Simulation summary

HNMe2 adsorbed on amorphous Al2O3 with 7.2 F per nm² (molecular adsorbate, areal density 0.90 nm⁻²) was studied in r2SCAN+rVV10 (remark: not checked against measurements; one small patch, and a learned potential made the glass; the surface is metastable, as it has a lower form), where its energy of adsorption, negative when adsorption is favorable equals -2.06 eV.